First-principles data

| Formula | Space group | System | Theory | Remark | Ionization potential [eV] |
|---|---|---|---|---|---|
| InGaSSe₂ | #160 | ultrathin sheet, 1L | rev-vdW-DF2 | doubtful | 4.95 |
| Cs₂PoI₆ (111) surface | #225 | 20.3 Å thick | LDA | - | 6.08 |
| RbBr2Cl | Cm | (010) surface, 7.7 Å film | LDA | - | 5.99 |
| Cs₂OsO₂F₄ (010) surface | #12 | 6.3 Å thick | PBEsol | - | 4.62 |
| Ge₃As₂P | #12 | ultrathin sheet, 1L | HSE12s | - | 5.90 |
| CuGa₂AsTe₂ (100) surface | #119 | 4.2 Å thick | r²SCAN | - | 4.24 |
| InGeTe₃ | #148 | ultrathin sheet, 1L | TM | - | 5.31 |
| SnTe | #62 | ultrathin sheet, thickness of 3 layers | r²SCAN | - | 4.27 |
| KSnH | P21/m | (010) surface, 13.7 Å film | HLE16 | - | 3.16 |
| Na₃H₂I | - | (100) surface slab, ca. 9 Å thick, in the ordered crystal's own setting, outermost Na sites occupied by K | LDA | - | 4.34 |
| Mo2STe3 | - | sheet | r2SCAN+D3(BJ)-ATM | doubtful | 5.39 |
| GeSiS₃ | #14 | ultrathin sheet, thickness of 2 layers | r2SCAN+rVV10 | - | 6.06 |
| V₂TiO₅ (010) surface | #63 | 9.6 Å thick | HSE06 | - | 5.70 |
| CsZnBr₃ (001) surface | #12 | 11.6 Å thick | PBEsol | - | 6.26 |
| WMoSe2Te2 | Cm | sheet, 2 layers | MS2 | - | 5.01 |
| CdZnS₂ (110) surface | #122 | 6.0 Å thick | vdW-DF-cx | - | 5.84 |
| CuSe₂Cl | #14 | ultrathin sheet, thickness of 3 layers | r2SCAN-L | - | 5.55 |
| In2S3 | Imm2 | (100) surface, 11.8 Å film | PBEsol | - | 6.33 |
| Sb₂Te₃ | #164 | ultrathin sheet, thickness of 2 layers | HISS | - | 5.13 |
| PbCl₂ | - | (001) surface slab, ca. 9 Å thick | rev-vdW-DF2 | - | 6.92 |
| Ba2CaAg2S4 | C2/m | (010) surface, 6.1 Å film | r²SCAN | - | 3.28 |
| MnTa₂F₁₂ | - | ultrathin sheet | PBEsol | - | 7.01 |
| LiSrP (112̄0) surface | #194 | 8.7 Å thick | PBEsol | - | 3.23 |
| ScInS₃ | - | ultrathin sheet | SCAN | - | 6.78 |
| KNaMoO₂F₄ (100) surface | #129 | 9.0 Å thick | BEEF-vdW | - | 7.04 |
| CsCu₅Se₃ (100) surface | #51 | 9.9 Å thick | PBEsol | - | 4.02 |
| BiAsS3 | Pnma | (001) surface, 13.0 Å film | HISS | - | 6.17 |
| TaO2I | Cmcm | sheet, 1 layer | SCAN | - | 5.77 |
| Ga₂TeS | #186 | ultrathin sheet, thickness of 4 layers | HSE06+D3(BJ) | doubtful | 3.84 |
| Rb₃BAs₂ (110) surface | #15 | 6.5 Å thick | HISS | - | 3.05 |
| B₅PAs₂Sb₂ (010) surface | #44 | 6.9 Å thick | HISS | - | 5.52 |
| Sr₅Sn₂ | - | (001) surface slab, roughly 8 Å in thickness, outermost Sn sites occupied by Pb | HSE06 | - | 3.04 |